Computed values

According to HSE06 hybrid DFT, Si3H4 [P3] has a calculated E_g^dir of 2.87 eV.